Computed values

HSEsol+SOC gives tetragonal lanthanum nickel phosphide LaNi2P2 (I4/mmm) ((001) plane strained biaxially by -1%) a near-Fermi-level density of states (DOS, window half-width ≈ 0.2 eV) of 0.422 states/eV per atom. HSE12s gives TaZrCGe (P-6m2) (on the lattice of HfZrCGe) a near-Fermi-level density of states (DOS, window half-width ≈ 0.2 eV) of 0.510 states/eV per atom. OFR2 gives Lu2PtPd (Fm-3m) a near-Fermi-level density of states (DOS, window half-width ≈ 0.2 eV) of 0.498 states/eV per atom. DFT (PBEsol) gives Y3LiAl2 (P4/mmm) (on the lattice of Sc3LiAl2) a near-Fermi-level density of states (DOS, window half-width ≈ 0.2 eV) of 0.476 states/eV per atom. SG4 predicts that orthorhombic intermetallic Ti3WPd2 (Cmmm) has a near-Fermi-level density of states (DOS, window half-width ≈ 0.2 eV) of 0.942 states/eV per atom. r2SCAN+SOC gives orthorhombic ZrPdGeSi (Pmn21) a near-Fermi-level density of states (DOS, window half-width ≈ 0.2 eV) of 0.241 states/eV per atom. HSE06 hybrid DFT predicts that Sb2B3P4As (R3m) (on the lattice of Al2B3P4As) has a near-Fermi-level density of states (DOS, window half-width ≈ 0.2 eV) of 0.172 states/eV per atom. DFT-LDA predicts that Ir4Cu3 (R3) has a near-Fermi-level density of states (DOS, window half-width ≈ 0.2 eV) of 0.979 states/eV per atom. HSE06 hybrid DFT gives trigonal ordered Ba0.5Sr0.5CuAs (P-3m1) (constrained to the BaSrPt2As2 lattice) a near-Fermi-level density of states (DOS, window half-width ≈ 0.2 eV) of 0.069 states/eV per atom. DFT (PBEsol) predicts that Hf2ZnCu (P4/mmm) has a near-Fermi-level density of states (DOS, window half-width ≈ 0.2 eV) of 1.027 states/eV per atom, an average band velocity magnitude at EF of 2.334 10⁵ m/s, a Voigt–Reuss–Hill shear modulus of 34.74 GPa, a Young's modulus (Voigt–Reuss–Hill average) of 95.86 GPa, a c11 of 155.4 GPa and a c12 of 118.7 GPa. HSE06 hybrid DFT predicts that rhombohedral strontium copper germanide SrCuGe2 (R-3m) has a near-Fermi-level density of states (DOS, window half-width ≈ 0.2 eV) of 0.253 states/eV per atom and an average band velocity magnitude at EF of 8.402 10⁵ m/s. r2SCAN meta-GGA predicts that monoclinic intermetallic AuSn (P21/m) has a near-Fermi-level density of states (DOS, window half-width ≈ 0.2 eV) of 0.396 states/eV per atom, an average band velocity magnitude at EF of 10.56 10⁵ m/s, an unscreened plasma energy averaged over polarisation directions of 8.460 eV and a product of resistivity and electron mean free path, averaged over directions of 8.786 10⁻¹⁶ Ω m².